Computed values

- free-standing (100) slab of tetragonal (P42/nmc) ZrO<sub>2</sub> with 8 cation layers, orientation given for a 3.6 × 3.6 × 5.2 Å bulk cell, each surface carrying 1 adsorbed NH<sub>3</sub> per 37 Å²: r2SCAN+rVV10 (remark: not checked against measurements; it may have no barrier to the lower form; only metastable) γ<sub>surf</sub> (mean of both faces, relative to the crystal and free NH3 at 0 K) 1.25 J/m2, excess energy over the bulk monoclinic (P21/c) polymorph and free NH<sub>3</sub> molecules at 0 K 424.8 meV per cation, energy relative to the most stable structure found for this film 49 meV per cation
- gas-phase dissociative ionization e⁻ + InMeBr2 → InBr2 + CH3⁺ + 2 e⁻: r2SCAN-D4//ωB97X-D3(BJ) (remark: not checked against measurements) thermodynamic threshold energy at 0 K 12.48 eV
- diamond cubic silicon [Fd-3m], Mg<sub>Si</sub>, charge 0, spin 1, about C3v symmetry, nucleus: Si with 3 Si at 2.32 to 2.33 Å and 1 Mg at 2.61 Å, with the most spin, mean of 3 alike: PBEsol on HSE06 geometries (remark: the isotropic part lacks core polarization) Si-29 contact hyperfine constant -25.8 MHz, b(²⁹Si) (A∥ = a + 2b) -13.1 MHz
- the gas-phase reaction InH2(hmds) → InH2 + hmds, hmds: bis(trimethylsilyl)amido: a collision-limit estimate on ωB97M(2)//PBE0-D3(BJ) (remark: not checked against measurements) log10 of the upper limit to the high-pressure-limit rate constant (s⁻¹) at 200 °C -19.7, log10 of the upper limit to the high-pressure-limit rate constant (s⁻¹) at 300 °C -13.0, log10 of the upper limit to the high-pressure-limit rate constant (s⁻¹) at 400 °C -8.2
- substitutional yttrium at the Hf site in the 180° polarization domain wall lying on (100) in Pca2_1 Hf<sub>0.5</sub>Zr<sub>0.5</sub>O<sub>2</sub>, with the tetragonal pattern reversed and the polar layers in register, cations ordered in planes that alternate along c, charge -1, defect at (0, 0, 0) of the non-polar parent's cell, one defect per 51 Å² of wall, wall moving with oxygen crossing the cation plane: r2SCAN on r2SCAN+rVV10 geometries (remark: not checked against measurements) energy barrier for moving the defect-free domain wall over the same wall area 0.105 eV
- hydroxylated monoclinic HfO2(001), with 7.6 bridging OH per nm², surface O atom (bonded to 2 Hf, and to Hf of the adsorbate; 0.7 Å below the adsorbate-free surface's top heavy atom) beside the adsorbed product of the step O-Hf(NEtMe)3* + H2O → O-Hf(NEtMe)2(OH)* + HNEtMe (earlier: Hf(NEtMe)4 binds at O-H and loses NEtMe as HNEtMe), coverage 0.95 per nm²: r2SCAN+rVV10 (remark: the product may have lower forms) shortest O–Hf bond length 2.03 Å, maximum bond distance r<sub>max</sub>(O–Hf) 2.14 Å, substrate–adsorbate bond distance d(O–Hf) 2.17 Å
- H2O adsorbed on GaN(10-10), with one NH2 on each top Ga and one H on each top N, coverage 1.01 per nm², intact: r2SCAN+rVV10 (remark: not checked against measurements) E<sub>slab</sub>+ads − E<sub>slab</sub> − E<sub>ads</sub>,free -0.58 eV
- SiFCH<sub>3</sub> dissociation into CH<sub>3</sub> and SiF on the Ni-terminated (100) surface of δ-Ni<sub>2</sub>Si (lattice axes b < a < c): harmonic transition-state theory on rev-vdW-DF2 (remark: this method missed its lab check on barriers) log10 of the rate constant of the forward reaction in s⁻¹ at 200 °C 7.2, log10 of the rate constant of the forward reaction in s⁻¹ at 300 °C 8.2, log10 of the rate constant of the forward reaction in s⁻¹ at 400 °C 9.0, base-10 logarithm of the per-site reverse rate constant in s⁻¹ at 300 °C and unit coverages 10.2
- the reaction CH2OH* → HCHO* + H* on Si-terminated NbSi2(10-12): optB88-vdW//rev-vdW-DF2 (remark: not checked against measurements; the surface itself rearranges) reaction energy with each species adsorbed separately -0.73 eV
- single Ru adatom on Ru(0001), with a full layer of H in fcc hollows, including reactions with the surface: RPBE (remark: the same calculation in r2SCAN+rVV10 missed its lab check; it reacts with the surface, and a lower structure may well be missing) energy released on adsorbing a free atom from vacuum (positive if exothermic) 3.35 eV
- bare NiSi(010), in the setting Pnma, whose b is the shortest axis, Si atom (bonded to 3 H and N, and to 2 Ni of the surface) of intact adsorbed trisilylamine, coverage 0.89 per nm²: RPBE ΔSCF on r2SCAN+rVV10 geometries (remark: not checked against measurements; the thin slab distorts; the surface is metastable, as it has a lower form; partly dissociated, with a bond stretched by over 18%; at best metastable, as a reacted form is lower) ΔBE(Si 2p3/2) vs. Si bonded to 3 H and N in SiH<sub>3</sub>(NSi<sub>2</sub>H<sub>6</sub>)(g) (adsorbate-free surface work function added) -1.47 eV
- YHg<sub>3</sub> [P6<sub>3</sub>/mmc], r2SCAN-relaxed structure: r2SCAN + Boltzmann transport with a constant mean free path (remark: not checked against measurements) transverse orbital magnetoresistance Δρ/ρ at Bλ = 100 T nm (averaged over three axes) 2.3 %, transverse orbital magnetoresistance Δρ/ρ at Bλ = 1000 T nm (averaged over three axes) 62 %, orbital magnetoresistance with field parallel to current (average of three axes, B times mean free path = 100 T nm) 1.0 %, orbital magnetoresistance with field parallel to current (average of three axes, B times mean free path = 1000 T nm) 19 %
- amorphous indium zinc oxide with an atomic In:Zn ratio of 5:1, O atom (bonded to 3 In; 3.88 Å from the defect) at interstitial H (charge -1; as H on metal; nearest metals In at 1.9 Å, In at 1.9 Å, Zn at 2.8 Å, Zn at 2.9 Å and In at 3.1 Å): r2SCAN (remark: such values missed their lab check; a learned potential made the glass; usually not the lowest form at this charge; includes a lasting rearrangement of the glass) ¹⁷O quadrupolar coupling constant C_Q 5.61 MHz, η (EFG) 0.30
- 4H-silicon carbide, Cd<sub>Si</sub>, global-minimum configuration found for each charge state: HSE06 (remark: not checked against measurements) V<sub>rel</sub> (q = -2, E<sub>F</sub> = VBM) 11.7 Å^3, Ω<sub>rel</sub> for q = -2 with E<sub>F</sub> at the conduction-band minimum 10.9 Å^3, sensitivity of the defect formation energy to biaxial tensile strain in the (001) plane, charge state -2, electron chemical potential at the VBM -236 meV/%, slope of defect formation energy vs. tensile strain, uniaxial stress along [100], charge -2, Fermi level at the valence band edge -93 meV/%
- amorphous In-Zn oxide (In:Zn = 1:5), Zn atom (bonded to 3 O and 1 H; to 3 O without the defect; 1.70 Å from the defect) at interstitial H (charge -1; as H on metal; nearest metals Zn at 1.6 Å, Zn at 1.7 Å, Zn at 2.7 Å, Zn at 2.8 Å and In at 2.8 Å): HSE06 on r2SCAN geometries (remark: such values missed their lab check; a learned potential made the glass; usually not the lowest form at this charge; the sign means little, as η is near 1) ⁶⁷Zn quadrupolar coupling constant C_Q -18.5 MHz
- O-vacancy defect in an a-In-Ga-O film composition of In:Ga = 1:2 (atomic), Fermi level at the conduction band edge, relative to ½O<sub>2</sub>: HISS (remark: a learned potential made the glass; not checked against measurements; some of its traps are shallow in r2SCAN, and may ionise in a larger cell) formation energy spread (1σ) over sites at charge 0 0.44 eV
- reaction Mg(SiH<sub>3</sub>)Cl(g) → Mg(SiH<sub>3</sub>)(g) + Cl(g): CCSD(T)//ωB97X-D3(BJ) (remark: not checked against measurements) BDE(0 K) 4.87 eV
- gas-phase ligand exchange BCl3 + Al(N(CH3)2)3 → BCl2N(CH3)2 + Al(N(CH3)2)2Cl: PW6B95-D3(BJ)//ωB97X-D3(BJ) (remark: not checked against measurements) relative enthalpy ΔH of the singlet TS in step 2 of 2 at 298 K (separated reactants as zero) -171.6 kJ/mol
- 1L-PtS<sub>2</sub> on polar 1L α-In<sub>2</sub>Se<sub>3</sub>, 2×2 PtS<sub>2</sub> on the octahedral side of a √3×√3 polar layer strained to match, 30° twist, P away from PtS<sub>2</sub>: rev-vdW-DF2 with spin-orbit coupling (remark: not checked against measurements) valence band edge E<sub>v</sub> of PtS<sub>2</sub> referenced to the vacuum level beneath the polar layer -5.135 eV
- polar orthorhombic (Pca21) ZrO2 with Sn on 6.25% of the cation sites and uncompensated vacancies on 3.12% of the O sites, stress-free, one quasi-random Zr30Sn2O62 cell: r2SCAN+rVV10 mean Sn charge state from Bader partitioning, positive for electron loss 1.45 e, mean Zr charge state from Bader partitioning, positive for electron loss 2.68 e, mean O charge state from Bader partitioning, positive for electron loss -1.34 e
- amorphous InGaZnO<sub>4</sub>, O atom (bonded to 2 Ga and 2 Zn; 2.97 Å from the defect) at an O vacancy (charge +2; the missing O was bonded to 2 In and 2 Zn; nearest metals Zn at 2.1 Å, In at 2.3 Å, In at 2.4 Å, Zn at 2.6 Å and Ga at 3.2 Å): LAK on r2SCAN geometries (remark: such values missed their lab check; a learned potential made the glass) ¹⁷O quadrupolar coupling constant C_Q 2.45 MHz
- the gas-phase ion-pair formation e⁻ + InCl2(NH2) → InCl(NH2)⁺ + Cl⁻ + e⁻: B2GP-PLYP-D3(BJ)//ωB97X-D3(BJ) (remark: not checked against measurements) thermodynamic threshold energy at 0 K 7.71 eV
- Si<sub>44</sub>N<sub>62</sub>H<sub>26</sub> supercell representing amorphous SiN:H with 20 at% H, reaction Si-N + H2S → Si-SH + H-N of one molecule with one Si-N bond, for one representative 1.75 Å Si–N bond, attacked Si coordinated by 4 N, leaving N by 3 Si, at 112° and 124° to the breaking bond: r2SCAN+rVV10 (remark: this method missed its lab check on reaction energies; the glass is a bond-switching model; other bonds change too; the attacked bond doesn't fully break) reaction energy relative to the gas-phase molecule and the pristine glass (negative = exothermic) 5.38 eV
- Ag [Fm-3m], H trapped at a vacancy, H next to 5 Ag: r2SCAN vacancy trapping energy of interstitial hydrogen neglecting zero-point energy (positive when trapping is favorable) 0.21 eV, E<sub>bind</sub>(H_i–vacancy) incl. ZPE (attraction positive) 0.20 eV
- 5-atom Co cluster on the bare RuO<sub>2</sub>(110) surface, most stable structure located, not reacted with the substrate: RPBE (remark: the same calculation in r2SCAN+rVV10 missed its lab check; the slab's magnetism may be an artefact) energy gain per atom on clustering of isolated adatoms (positive if clustering is favourable) 0.45 eV, energy required to detach a single atom from the cluster onto the bare surface as an isolated adatom 0.76 eV, E/atom above the bulk metal 0.94 eV, E<sub>b</sub>/n relative to isolated gas-phase atoms (positive = bound) 3.42 eV
- Al(C<sub>2</sub>H<sub>5</sub>)<sub>2</sub>Cl(ads) → Al(C<sub>2</sub>H<sub>5</sub>)<sub>2</sub>(ads) + Cl(ads) on Al-terminated γ-TiAl(110): harmonic transition-state theory on optB88-vdW//rev-vdW-DF2 (remark: the same calculation in rev-vdW-DF2 missed its lab check on barriers; a reactant or product has no intact minimum) log10 of the rate constant of the forward reaction in s⁻¹ at 200 °C 10.1, log10 of the rate constant of the forward reaction in s⁻¹ at 300 °C 10.6, log10 of the rate constant of the forward reaction in s⁻¹ at 400 °C 10.9, log10 of the probability of reaction per surface impingement from the gas at 300 °C 0.0
- reaction Co(Me-amd)2* → Co(CH3NC(CH2)NCH3)(Me-amd)* + H* on Si-terminated CoSi2(111), Me-amd: N,N'-dimethylacetamidinate: rev-vdW-DF2 (remark: this method missed its lab check) barrier height from the adsorbed reactant to the transition state 0.68 eV, saddle-point energy with respect to the gaseous reactant -3.42 eV
- amorphous InGaZnO_x (In/Ga/Zn molar ratio 4/2/3), O atom (bonded to 1 In and 2 Zn; 3.69 Å from the defect) at interstitial H (charge -1; as a hydroxyl; nearest metals Zn at 2.6 Å, In at 2.6 Å, In at 2.7 Å, Ga at 2.8 Å and Ga at 3.1 Å): HSE06 on r2SCAN geometries (remark: such values missed their lab check; a learned potential made the glass; it may ionize in a larger cell; metals trap two of the electrons, and in HSE06 such forms are almost never as stable as charge +1) ¹⁷O quadrupolar coupling constant C_Q 5.78 MHz
- alpha-alumina [R-3c], Pb<sub>Al</sub>: r2SCAN nearest-neighbour distance d<sub>NN</sub> of Pb (neighbour: O), charge +1 2.01 Å, magnitude of the Pb displacement from its lattice site for defect charge +1 0.18 Å, nearest-neighbour distance d<sub>NN</sub> of Pb (neighbour: O), charge 0 2.08 Å, magnitude of the Pb displacement from its lattice site for defect charge 0 0.36 Å, nearest-neighbour distance d<sub>NN</sub> of Pb (neighbour: O), charge -1 2.16 Å, magnitude of the Pb displacement from its lattice site for defect charge -1 0.48 Å
- hydrogenated amorphous silicon carbonitride (SiCN:H) with 21% H (modelled as Si46N32C26H28), one NO molecule, at one cell's lowest site, centred 2.27 Å from the nearest atom of the undisturbed glass, closest contact N to H 2.18 Å: rev-vdW-DF2 on r2SCAN+rVV10 geometries (remark: not checked against measurements; the glass is a bond-switching model; the search can miss sites where the gas takes an electron or reacts; for the intact gas, which may also react with the glass; the gas is partly an ion, which semilocal DFT favours; another electronic state may be lower) solution energy (relative to the free gas, negative if bound) -0.62 eV
- twofold-coordinated N with a dangling bond (bonded to two Si) near Si<sub>3</sub>N<sub>4</sub>/Al<sub>0.25</sub>Ga<sub>0.75</sub>N interfaces on polar Al<sub>0.25</sub>Ga<sub>0.75</sub>N faces, 5.2 Å into the amorphous Si3N4 from interface 1, the metal face, (0001), of Al0.25Ga0.75N against Si3N4, total charge +1, reaction: N-H + H on an anion → bare N + H2: r2SCAN + harmonic transition-state theory (remark: one path at one site in one model; the bonds that change differ from those named; a lower spin state wasn't relaxed; only H's modes are counted; no tunnelling; not checked against measurements) ratio of forward rate constants for H and D, k<sub>f</sub>(H)/k<sub>f</sub>(D), at 125 °C 11.3, ratio of forward rate constants for H and D, k<sub>f</sub>(H)/k<sub>f</sub>(D), at 400 °C 3.7, deuterium kinetic isotope effect (k<sub>H</sub>/k<sub>D</sub>) for the backward reaction at 125 °C 2.3, deuterium kinetic isotope effect (k<sub>H</sub>/k<sub>D</sub>) for the backward reaction at 400 °C 1.9
- lanthanum-doped wurtzite Al<sub>0.75</sub>Sc<sub>0.25</sub>N (12.5% of cation sites), no applied stress, one SQS realization with cell contents Al<sub>30</sub>Sc<sub>12</sub>La<sub>6</sub>N<sub>48</sub>: PBEsol (remark: the same calculation in r2SCAN+rVV10 missed its lab check) ε∞ (E ⊥ c) 6.00, ε<sub>∞</sub>,∥ 6.21